optB88-vdW//rev-vdW-DF2 predicts that the reaction Ti(CH3CH(CH2)CH3)(N(CH3)2)2Cl* → Ti(CH3C(CH2)CH3)(N(CH3)2)2Cl* + H* on Al-terminated γ-TiAl(110) (remark: the same calculation in rev-vdW-DF2 missed its lab check; further bonds break past the saddle) has an intrinsic activation energy of the surface step, from the adsorbed reactant of 1.32 eV.
rev-vdW-DF2 predicts that the dissociation of SiCl3OC(CH3)(CHC(CH3)(O))* into acac* and SiCl3* on Ru/Si-terminated RuSi(110) (CsCl structure) (acac: acetylacetonate) (remark: this method missed its lab check; a lower, chelated state may have been missed; DFT didn't follow the whole path) has an intrinsic activation energy of the surface step, from the adsorbed reactant of 0.69 eV.
r2SCAN+rVV10//rev-vdW-DF2 gives the reaction CCHCHCCHO* → CCHCHCCO* + H* on Rh(211) (remark: the same calculation in rev-vdW-DF2 missed its lab check; the slab's lower magnetic state isn't used) an intrinsic activation energy of the surface step, from the adsorbed reactant of 0.80 eV.
r2SCAN+rVV10//rev-vdW-DF2 predicts that the splitting of surface-bound MoO2(NH3) into surface-bound MoO(NH3) and one oxygen adatom on the (001) face of beta-Mo2N terminated by molybdenum and nitrogen (remark: the same calculation in rev-vdW-DF2 missed its lab check) has an intrinsic activation energy of the surface step, from the adsorbed reactant of 1.56 eV.
optB88-vdW//rev-vdW-DF2 predicts that the reaction CH3NCHC(CH2)O* → CH3NCC(CH2)O* + H* on Ni-terminated δ-Ni2Si(100) (axes b < a < c) (remark: the same calculation in rev-vdW-DF2 missed its lab check) has an intrinsic activation energy of the surface step, from the adsorbed reactant of 0.99 eV.
r2SCAN+rVV10//rev-vdW-DF2 gives the cleavage of adsorbed CH2CC into adsorbed CHCC and one H adatom on the Si-terminated (021) face of TiSi2 in the C49 structure (lattice constants ordered a < c < b) (remark: the same calculation in rev-vdW-DF2 missed its lab check) an intrinsic activation energy of the surface step, from the adsorbed reactant of 0.95 eV.
optB88-vdW//rev-vdW-DF2 gives SiI2OC(CH3)(CHC(CH3)(O))(a) fragmentation to acac(a) + SiI2(a) on (011)-oriented PtSi with a terminating layer of Si (axes chosen so that b < a < c) (acac: acetylacetonate) (remark: the same calculation in rev-vdW-DF2 missed its lab check; a much lower path may exist) an intrinsic activation energy of the surface step, from the adsorbed reactant of 1.61 eV.
RPBE//rev-vdW-DF2 gives the reaction MoHCp(CO)3* → MoH(cyclo[CCHCHCHCH])(CO)3* + H* on Mo(110) (remark: a much lower path may exist; it probably has a faster way to split) an intrinsic activation energy of the surface step, from the adsorbed reactant of 2.03 eV and an energy of the activated complex relative to the reactant in the gas phase of -0.86 eV.
optB88-vdW//rev-vdW-DF2 predicts that the reaction Ru(acac)2(CO)2* → Ru(CH3C(O)CHC(CH2)O)(acac)(CO)2* + H* on Ru(0001) precovered with 12.6 Si per nm² (1.59 nm² cell, acac: acetylacetonate) (remark: the same calculation in rev-vdW-DF2 missed its lab check on clean surfaces' barriers; the surface itself rearranges; an adsorbed state may be short-lived; the layer has a lower arrangement that the search missed; the barrier may be far too high, as the path may not begin at the reactant's lowest pose; the layer rearranges into a lower form than its reference; the search may have missed a lower arrangement of the layer; only an estimate, as no saddle converged) has an intrinsic activation energy of the surface step, from the adsorbed reactant of 0.72 eV.
rev-vdW-DF2 gives the elementary step CH3CHC* + * → CH2CHC* + H* on Al3Ti(110) with Al termination (remark: this method missed its lab check) an intrinsic activation energy of the surface step, from the adsorbed reactant of 1.33 eV.
RPBE//rev-vdW-DF2 gives SiClN(C(CH3)(NCH(CH3)2))(CH(CH3)2)* → SiN(C(CH3)(NCH(CH3)2))(CH(CH3)2)* + Cl* on the Co/Si-terminated CoSi(100) surface an intrinsic activation energy of the surface step, from the adsorbed reactant of 0.13 eV.
r2SCAN+rVV10//rev-vdW-DF2 predicts that SiI3N(CH3)2* → SiI2N(CH3)2* + I* on Si-terminated TiSi(210) (b < c < a) (remark: the same calculation in rev-vdW-DF2 missed its lab check) has an intrinsic activation energy of the surface step, from the adsorbed reactant of 0.18 eV and an energy of the activated complex relative to the reactant in the gas phase of -1.15 eV.
RPBE//rev-vdW-DF2 gives the reaction Ti(CH3CH(CH3)O)(NH)* → Ti(CH3CH(CH3)O)N* + H* on N/Ti-terminated TiN(100) (remark: the barrier may be too low, as DFT didn't follow the whole path) an intrinsic activation energy of the surface step, from the adsorbed reactant of 0.99 eV.
optB88-vdW//rev-vdW-DF2 gives the elementary step SiH3CH3* + * → SiH2CH3* + H* on Mo3Si(110) with Si termination (remark: the same calculation in rev-vdW-DF2 missed its lab check) an intrinsic activation energy of the surface step, from the adsorbed reactant of 0.38 eV and an energy of the activated complex relative to the reactant in the gas phase of -0.92 eV.
rev-vdW-DF2 predicts that the reaction CO* → C* + O* on Si-terminated CoSi2(111) precovered with 16.1 Si per nm² (1.12 nm² cell) (remark: this method missed its lab check on clean surfaces' barriers) has an intrinsic activation energy of the surface step, from the adsorbed reactant of 1.59 eV, an energy of the activated complex relative to the reactant in the gas phase of 1.39 eV and a ΔEa,app (covered − clean), with gas-phase reference states of 0.77 eV.
optB88-vdW//rev-vdW-DF2 predicts that the elementary step SiF2* + * → SiF* + F* on Mo5Si3(110) with Si termination (remark: the same calculation in rev-vdW-DF2 missed its lab check) has an intrinsic activation energy of the surface step, from the adsorbed reactant of 0.95 eV and an energy of the activated complex relative to the reactant in the gas phase of -1.25 eV.